* zincblende zinc(II) oxide, neutral point defect Vac(O), 32-atom cell: DFT (PBE) average outward displacement of the defect's nearest neighbors -0.185 Å, maximum host-atom displacement 0.185 Å